DFT results

| Crystal | Symmetry | Method | Remark | Formation energy [eV per atom] |
|---|---|---|---|---|
| As4O2Se3S | P1 | r2SCAN+D4 | doubtful: it includes the strain energy of another functional's geometry | -0.5 |
| tetragonal MgAg$_{2}$SnTe$_{4}$ | I-42m | hybrid DFT (HSE06) | doubtful: it includes the strain energy of another functional's geometry | -0.4 |
| rhombohedral NaLaTe$_{2}$ | R-3m | rev-vdW-DF2 | - | -1.4 |
| NbTi2SiC4 | P3m1 | DFT-PBEsol | - | 0.0 |
| cubic ReGa | P2$_{1}$3 | MS1 | - | 0.2 |
| rhombohedral Al$_{5}$P$_{3}$Bi$_{2}$ | R3m | BEEF-vdW | - | -0.2 |
| cubic YPd$_{7}$ | Fm-3m | SevenNet-l3i5 (machine-learned potential) | - | -0.4 |
| MoWReS5Te | Cm | DFT (LDA) | - | -0.8 |